Relaxed structures from a DFT study of N on O's site near the interface of amorphous Al2O3 on amorphous InGa3Zn2O8

They can include metastable forms and reference structures, such as a clean host or a free molecule. Learned potentials proposed many of the starting structures, and made any amorphous part.

A periodic cell (Al104Ga60In20NO315Zn40, charge -1), relaxed in HSE06:
540
Lattice="11 11 0 -11 11 0 0 0 25.3497" pbc="T T T"
Ga -2.631 3.932 0.217
O -3.141 9.358 0.224
O 7.859 9.354 0.229
Ga -2.637 14.938 0.216
O 0.276 9.9 0.272
O 0.272 20.893 0.272
In 2.526 3.897 0.399
In 2.523 14.891 0.388
O -5.38 7.186 0.727
O 5.608 7.192 0.713
Zn -3.472 11.303 0.691
Zn 7.521 11.294 0.69
Zn -7.421 11.689 0.67
Zn 3.583 11.685 0.665
Ga -1.421 9.083 0.921
Ga -5.463 16.24 0.948
Ga 5.537 16.234 0.937
Ga -1.423 20.077 0.93
Ga 3.437 7.334 0.983
Ga 3.422 18.324 0.978
O -2.055 5.485 1.144
O 3.68 5.466 1.118
O -2.067 16.492 1.149
O 3.68 16.459 1.109
In -0.026 6.187 1.237
O 1.509 7.716 1.177
O -5.222 14.187 1.194
O 5.775 14.175 1.189
In -0.036 17.184 1.236
O 1.499 18.708 1.176
O -2.024 2.854 1.595
O -2.02 13.862 1.591
O 0.334 0.987 1.726
Zn -0.073 2.876 1.652
O -7.729 10.128 1.741
O 3.279 10.13 1.747
O 0.333 11.993 1.731
O -8.038 13.31 1.676
O 2.958 13.308 1.67
Zn -0.07 13.881 1.654
Zn -9.569 9.692 1.885
Zn 1.435 9.7 1.882
O -2.022 10.541 2.133
O 8.978 10.533 2.148
O 6.279 11.344 2.193
O -4.717 11.36 2.191
O 0.731 4.479 2.344
O -1.127 7.798 2.323
O -1.124 18.797 2.34
O 0.721 15.487 2.355
Ga -4.95 13.105 2.612
Ga 6.046 13.092 2.606
O -7.077 7.817 2.735
O -5.013 5.505 2.772
Zn -2.696 6.414 2.766
O 3.927 7.823 2.753
O -5.017 16.518 2.785
Zn -2.7 17.416 2.776
O -3.752 8.003 3.094
O 7.243 8.001 3.112
Ga -0.721 11.388 3.134
Ga 10.292 11.38 3.131
Zn -2.321 3.672 3.272
Ga -5.389 7.289 3.279
Ga 5.606 7.293 3.322
Zn -2.304 14.678 3.273
Ga -7.156 9.889 3.449
Ga 3.848 9.883 3.457
In -3.712 10.01 3.465
In 7.287 10.007 3.479
Ga -8.17 13.028 3.461
Ga 2.824 13.024 3.455
O 0.374 9.846 3.586
O 0.382 20.844 3.603
O 0.947 6.734 3.885
O 7.284 13.433 3.93
O -6.342 13.548 3.859
O -3.71 13.457 3.929
O 4.655 13.537 3.851
Zn -6.222 15.582 3.916
Zn 4.777 15.574 3.898
O 0.958 17.739 3.906
Ga -0.288 8.087 3.953
Ga -0.282 19.086 3.973
Ga 1.261 4.821 4.076
O -8.133 11.366 4.137
O 2.868 11.364 4.14
Ga 1.261 15.83 4.085
O -0.988 1.824 4.286
O -2.312 5.237 4.299
Zn 2.8 7.138 4.296
O -0.99 12.847 4.28
O -2.303 16.242 4.308
Zn 2.819 18.139 4.288
O 5.415 9.749 4.393
O -5.581 9.76 4.368
O 1.761 2.96 4.581
O 1.763 13.962 4.578
O 3.099 5.214 4.654
O 3.108 16.21 4.656
O -2.361 10.682 4.927
O -8.035 8.922 5.002
O 2.948 8.921 5.016
O 8.624 10.662 4.962
O -5.869 7.217 5.112
Zn -9.387 10.343 5.138
Zn 1.593 10.347 5.115
O 5.126 7.212 5.151
Ga -2.694 12.524 5.204
Ga 8.313 12.509 5.206
O -0.971 8.028 5.624
Ga 5.485 13.449 5.555
Ga -5.52 13.455 5.567
O -5.084 15.261 5.626
O 5.909 15.253 5.606
O -0.942 19.033 5.656
O 0.52 4.703 5.814
O 0.538 15.71 5.835
Zn -0.297 2.91 5.879
Ga -6.373 8.853 5.942
Zn -0.294 13.918 5.876
Ga 4.595 8.839 5.97
O -4.358 12.145 6.09
O 6.646 12.149 6.109
In -3.191 4.973 6.204
In -3.178 15.978 6.214
Zn 4.816 5.855 6.429
Zn 4.814 16.864 6.388
O -2.247 2.853 6.485
In 2.432 3.87 6.527
O -2.244 13.858 6.496
In 2.45 14.854 6.518
Zn -0.25 6.346 6.579
Zn -0.219 17.353 6.625
In -1.876 9.586 6.69
In 9.146 9.58 6.724
O 0.583 10.307 6.701
O 4.06 13.433 6.739
O -6.951 13.456 6.74
O 0.654 21.29 6.754
O -6.457 10.444 6.966
O 4.545 10.428 6.992
O -3.898 9.178 7.195
O 7.13 9.181 7.268
Ga -4.689 10.819 7.381
Ga 6.313 10.809 7.368
O 0.96 2.493 7.467
O -1.805 5.718 7.457
O 1.329 7.082 7.465
O 0.973 13.479 7.455
O -1.8 16.732 7.467
O -4.679 6.012 7.622
O 1.337 18.076 7.566
O 3.61 5.105 7.726
O -6.759 8.049 7.745
O 3.649 16.081 7.714
O -4.682 17.012 7.667
O 4.231 8.043 7.788
Ga 0.858 8.767 7.787
Zn -9.507 11.628 7.837
Zn 1.499 11.601 7.795
Ga 0.908 19.778 7.875
O -2.123 11.263 8.069
O 8.928 11.282 8.074
Ga 4.464 12.914 8.449
O -0.888 8.851 8.465
Ga -6.543 12.941 8.451
In -2.937 13.224 8.492
In 8.062 13.203 8.474
O -0.853 19.911 8.525
Ga -7.111 9.788 8.645
Zn 2.874 6.704 8.688
In -4.805 7.823 8.743
Ga 3.873 9.778 8.676
O 6.145 12.149 8.696
O -4.858 12.191 8.672
Zn 2.942 17.705 8.71
In 6.196 7.821 8.8
O 2.044 9.539 8.911
O -7.818 11.735 8.886
O 3.171 11.736 8.898
Ga 5.458 15.828 8.917
O -3.868 3.982 9.024
O -8.899 9.489 9.036
Ga -5.508 15.839 8.978
O -3.84 15.004 9.086
Zn -2.198 5.112 9.225
Ga 0.393 13.764 9.23
Ga 0.392 2.749 9.258
Zn -2.174 16.156 9.256
O -1.344 3.203 9.522
O -1.328 14.238 9.517
O -5.473 9.717 9.566
O 5.486 9.687 9.644
O -6.503 14.324 9.646
O 0.328 0.87 9.713
O 0.277 11.884 9.691
O 4.51 14.294 9.651
O 1.635 3.979 9.837
Ga -1.39 10.948 9.777
Ga 9.663 10.934 9.779
O 1.646 14.973 9.834
O -6.145 6.292 9.92
O -3.221 7.287 9.948
Ga -1.511 7.905 9.906
O 4.899 6.298 9.988
O -3.166 18.291 9.964
Ga -1.459 18.932 9.959
O -0.917 6.239 10.331
O -0.813 17.275 10.313
Zn 1.943 11.07 10.384
Zn -8.916 11.11 10.466
O -2.752 12.033 10.532
O 2.124 6.937 10.613
Zn 6.316 11.231 10.572
Zn -4.709 11.268 10.563
O 8.249 11.983 10.555
O 2.279 17.928 10.74
Ga 3.107 3.374 10.848
Ga 3.103 14.339 10.83
O -1.225 9.473 10.97
O -1.178 20.494 11.022
In 0.755 5.429 11.155
In 0.819 16.444 11.191
O 2.988 9.813 11.353
O -7.894 9.859 11.48
O -8.569 12.815 11.546
O 2.451 12.763 11.545
In -1.859 2.568 11.673
Zn -3.213 6.278 11.716
In -1.854 13.613 11.662
Ga 4.339 17.388 11.718
Ga 4.461 6.363 11.792
Zn -3.164 17.352 11.763
Ga 2.211 8.286 11.898
O -0.048 3.566 11.964
O -5.645 12.107 11.988
O 0.006 14.559 11.977
O 3.541 15.658 12.047
Ga 2.266 19.358 11.992
O -2.806 4.432 12.141
O 3.563 4.686 12.066
O 5.338 12.013 12.072
O -2.701 15.526 12.132
O -4.977 6.867 12.366
O 6.087 6.972 12.404
Zn 3.693 11.151 12.557
Ga -1.174 9.062 12.815
Zn -7.12 11.128 12.796
O -0.691 12.12 12.825
Ga 1.091 12.569 12.843
O -0.667 1.11 12.858
Ga 1.129 1.548 12.864
O -2.525 7.801 12.928
Ga -1.118 20.122 12.876
O 3.496 7.468 12.988
O 0.627 8.313 12.966
O -2.487 18.88 12.968
O 0.656 19.343 13.025
O 3.509 18.463 13.055
O 0.649 5.636 13.267
O 0.636 16.662 13.296
Ga 6.198 12.844 13.43
Ga -4.857 12.946 13.431
Ga -4.305 8.189 13.497
O 1.984 11.088 13.538
Ga 6.759 8.267 13.569
O -8.979 11.096 13.567
O 8.043 13.102 13.624
O -2.954 13.178 13.569
O -4.966 14.804 13.562
Al 0.051 4.056 13.676
O -4.485 9.963 13.708
O 6.002 14.653 13.69
Al 0.064 15.07 13.694
Al -3.174 4.08 13.835
O 6.578 10.059 13.809
Zn -6.86 15.121 13.809
Al -3.157 15.13 13.799
Zn 4.143 15.168 13.782
O 1.281 2.879 14.088
O 1.298 13.877 14.085
Al 0.726 7.049 14.249
Al 0.723 18.065 14.304
O -1.286 10.024 14.372
O 9.733 10.04 14.461
O -1.448 4.045 14.596
Ga -1.593 11.969 14.55
Ga 9.468 11.958 14.607
O -1.437 15.062 14.605
O -3.492 5.593 14.797
Al 3.754 7.501 14.835
O -3.472 16.637 14.785
Al -7.242 7.496 14.886
O 4.218 5.72 15.033
N -5.666 12.322 14.976
O -5.201 7.591 15.098
O 5.783 7.621 15.095
O -7.61 9.311 15.103
O 3.376 9.305 15.097
O 5.531 12.361 15.137
O 4.223 16.699 15.06
Al -8.956 10.499 15.195
Al 2.016 10.482 15.17
Al -4.602 10.865 15.213
O 2.098 6.796 15.266
O -0.657 7.28 15.273
Al 6.499 10.851 15.35
O 2.102 17.779 15.301
O -0.653 18.294 15.348
O 3.27 3.468 15.536
O 3.321 14.428 15.509
Al -5.1 5.789 15.645
Al -5.099 16.774 15.61
Al -2.203 6.484 15.719
O -2.954 11.365 15.837
Al -2.214 17.502 15.754
O -0.444 1.923 15.905
Al 1.48 2.55 15.864
Al 2.567 5.145 15.903
Al -1.032 8.996 15.85
O 8.091 11.382 15.929
O -0.456 12.911 15.872
Al 1.458 13.519 15.856
Al 2.582 16.118 15.904
O 0.67 9.664 16.043
Al -1.021 20.006 15.969
O 0.851 4.301 16.15
O -2.675 8.21 16.089
O -8.72 11.986 16.09
O 2.302 11.97 16.053
Al -6.213 13.643 16.136
O 0.891 15.283 16.141
O -2.711 19.227 16.102
O 0.712 20.66 16.056
Al 4.82 13.703 16.18
Al -1.106 3.594 16.403
Al -1.147 14.564 16.392
O -5.15 15.112 16.447
O -5.204 9.795 16.489
O 5.759 9.807 16.531
O 5.862 15.125 16.498
Al -4.348 8.232 16.716
Al 6.607 8.209 16.741
Al -6.871 9.391 16.73
Al 4.09 9.371 16.738
O -1.949 5.196 16.934
O -2.844 13.86 16.944
O -1.972 16.176 16.938
O -2.832 2.884 16.953
O -6.915 7.669 16.992
O 4.099 7.663 17.014
O -4.248 6.381 17.179
O -4.269 17.373 17.168
Al -3.609 4.425 17.364
Al -2.975 12.184 17.417
Al -3.643 15.395 17.351
Al 8.06 12.23 17.487
O 2.692 5.336 17.642
O -8.039 10.217 17.641
O 2.92 10.203 17.632
O 2.71 16.316 17.643
O 4.382 12.942 17.669
O -6.634 12.986 17.696
O 1.614 2.554 17.836
Al 1.16 9.62 17.787
O 1.612 13.529 17.815
Al 1.213 20.633 17.783
Al 2.748 12.028 17.927
Al -8.24 12.051 17.934
O -0.737 20.121 18.102
O -0.625 3.476 18.24
Al 1.243 4.365 18.243
Al 2.948 7 18.166
O 1.483 7.963 18.245
O -0.712 9.113 18.173
O -0.625 14.463 18.215
Al 1.241 15.35 18.22
Al 2.944 17.994 18.151
O 1.48 18.968 18.245
O -4.388 11.619 18.324
O 6.627 11.626 18.331
O -4.071 8.548 18.452
O 6.909 8.532 18.468
O -1.573 11.804 18.453
O 9.453 11.829 18.498
Al 0.014 1.823 18.57
O 0.191 5.752 18.599
O -10.028 11.205 18.611
O 0.961 11.207 18.608
Al -0.009 12.806 18.555
O 0.19 16.743 18.569
Al -3.668 6.849 18.925
Al -1.459 16.061 18.942
Al -3.676 17.827 18.92
Al -0.172 18.439 18.948
Al -1.451 5.069 18.974
Al -0.172 7.451 18.974
O -3.407 4.782 19.087
O -1.931 6.87 19.11
O -3.426 15.782 19.072
O -1.931 17.868 19.076
Al -5.781 12.564 19.209
Al 5.221 12.552 19.213
Al 9.556 10.258 19.343
Al -4.534 10.077 19.367
Al 6.466 10.067 19.384
Al -1.463 10.259 19.353
O -6.178 9.359 19.66
O 4.806 9.367 19.65
O -7.516 11.931 19.685
O 3.489 11.926 19.672
O 3.555 6.824 19.794
O 3.55 17.823 19.78
O 1.946 4.273 20.047
O 1.939 15.261 20.03
O -4.952 6.449 20.088
O 6.049 6.447 20.099
O -4.956 13.918 20.137
O 6.041 13.919 20.13
O -2.962 10.07 20.227
O 8.056 10.073 20.215
O 0.553 1.89 20.285
O 0.535 12.894 20.271
Al -9.925 11.146 20.488
Al 1.052 11.152 20.489
Al -4.774 15.705 20.518
Al 6.23 15.709 20.513
Al -6.006 7.836 20.643
Al 4.995 7.842 20.636
O -8.808 9.736 20.598
O 2.171 9.744 20.599
O -5.19 11.473 20.623
O 5.82 11.472 20.624
O -1.136 4.707 20.697
O 0.269 7.498 20.694
Al -7.133 10.47 20.678
Al 3.846 10.46 20.678
O -1.148 15.713 20.672
O 0.265 18.499 20.668
Al 3.017 5.496 20.799
O -0.5 10.346 20.796
Al 3.01 16.49 20.779
O -0.474 21.321 20.78
Al 1.399 3.058 21.222
Al 1.383 14.057 21.212
O 4.443 4.602 21.384
O 4.441 15.608 21.375
Al 0.139 5.824 21.538
Al 1.81 8.149 21.535
Al -4.347 12.828 21.475
Al 6.656 12.832 21.472
Al 0.124 16.829 21.515
Al 1.813 19.14 21.524
O -4.672 8.573 21.641
O 6.332 8.603 21.608
O 1.898 6.26 21.926
O -7.325 8.201 21.889
O 3.677 8.23 21.885
Al -3.314 9.565 21.889
Al 7.697 9.576 21.88
O 1.883 17.247 21.904
O -3.741 4.884 22.032
O -2.671 13.347 21.979
O 8.328 13.352 21.977
O -3.737 15.879 22.031
Al -2.056 4.22 22.149
Al -2.05 15.218 22.14
O -8.236 13.446 22.243
O 2.756 13.458 22.235
O -9.904 11.376 22.287
O 1.089 11.392 22.286
O 0.522 3.999 22.395
O 0.492 14.989 22.383
O -6.998 10.933 22.485
O 3.997 10.946 22.477
Al -0.297 10.175 22.599
Al -6.79 14.386 22.648
Al 4.208 14.39 22.64
Al -0.289 21.166 22.59
O -1.825 9.055 22.723
O -1.822 20.057 22.718
O -1.122 6.033 22.783
O 7.196 11.096 22.85
O -5.299 13.453 22.843
O 5.699 13.455 22.837
O -1.127 17.04 22.765
O -3.811 11.091 22.856
O 0.893 8.824 23.041
Al -8.435 11.824 23.036
Al 2.56 11.835 23.033
O 0.89 19.807 23.035
Al -4.354 5.774 23.441
O 5.081 6.411 23.428
Al -4.354 16.774 23.436
O -5.923 6.398 23.457
Al -1.673 7.474 23.547
Al -6.71 7.921 23.483
Al 4.288 7.928 23.478
Al -5.54 10.808 23.521
Al 5.461 10.813 23.505
Al -2.488 12.351 23.458
Al 8.518 12.354 23.457
Al -1.674 18.476 23.542
O -1.679 3.773 23.938
O -0.984 11.477 23.878
O 10.021 11.475 23.87
O -1.684 14.787 23.939
O -3.344 7.109 24.037
O -3.346 18.113 24.029
Al 0.087 3.977 24.059
O 5.458 9.156 24.141
Al 0.081 14.978 24.055
O -5.548 9.152 24.157
O -6.899 14.483 24.409
O 4.1 14.478 24.402
O 2.961 8.033 24.638
O 2.956 19.026 24.636
O -8.852 11.564 24.692
O 2.149 11.571 24.69
O -4.306 4.584 24.825
Al 1.125 8.393 24.779
Al -5.241 13.592 24.761
Al 5.76 13.589 24.756
O -4.311 15.593 24.827
Al 1.12 19.386 24.776
O -5.832 11.864 24.903
O 5.171 11.86 24.896
O -3.424 12.91 24.862
O 7.578 12.904 24.862
O 0.967 5.152 25.015
O -0.663 7.709 24.992
Al 6.646 8.192 25.049
O 0.963 16.151 25.012
O -0.67 18.703 24.992
O 0.554 2.599 25.062
Al -4.352 8.189 25.057
O 0.555 13.602 25.061
Al 0.434 0.754 25.209
Al 0.435 11.758 25.213
